{"compound": "SiC", "space_group": "P3m1", "system": "+2.25% shear strain between [0001] and [1-100]", "method": "GGA-PBEsol", "static εr": 10.6, "experimental value": "unstrained SiC (cubic): static permittivity = 9.72 (298 K, from infrared)"}
{"compound": "VZr₂NbSi₄", "space_group": "Pmm2", "method": "LAK", "remark": "doubtful: it includes the strain energy of another functional's geometry", "ΔEf [eV/atom]": -0.28}
{"compound": "KInP₂S₇", "space_group": "C2", "method": "RPBE+D3", "remark": "doubtful", "mh* (harmonic average over directions) [m_e]": 1.305}
{"compound": "fluorite-type nickel disilicide", "system": "uniaxial [110] strain of -2.25%", "method": "GGA-PBE", "computed bandgap [eV]": 0.00}
{"compound": "rocksalt scandium nitride", "space_group": "Fm-3m", "system": "(001) biaxial strain, ε∥ = -3%, ε⊥ = 0", "method": "GGA-PBE", "DOS within ~0.2 eV of EF [states/eV per atom]": 0.031, "E_strain [meV/atom]": 35.95, "avg. in-plane stress (+ = tension) [GPa]": -17.93}
{"compound": "Cd₃SO₆", "space_group": "P2₁/m", "method": "rev-vdW-DF2", "average distance from the Cd site to its first coordination shell [Å]": 2.287}
{"compound": "HfSnGe₂O₈", "space_group": "I-4", "method": "DFT-LDA", "computed bandgap [eV]": 2.01}
{"compound": "YInGa₂O₆", "space_group": "P-3m1", "method": "SevenNet-0+D3(BJ) (machine-learned potential)", "remark": "without LO-TO splitting", "highest optical phonon frequency at Γ [cm^-1]": 669}
{"compound": "CrW2NbC4", "space_group": "Pmm2", "method": "WC", "ΔEf [eV/atom]": -0.16}
{"compound": "Cs₂SrV₄O₁₂", "space_group": "P4/mmm", "system": "under an applied pressure of 6 GPa", "method": "HSE", "computed bandgap [eV]": 4.16}
{"compound": "ZrP2S6", "space_group": "Fdd2", "method": "MACE-MPA-0 (machine-learned potential)", "remark": "without LO-TO splitting", "highest optical phonon frequency at Γ [cm^-1]": 544}
{"compound": "VPbS₂", "space_group": "P6₃/mmc", "method": "rev-vdW-DF2", "mean atomic volume [Å3/atom]": 20.6}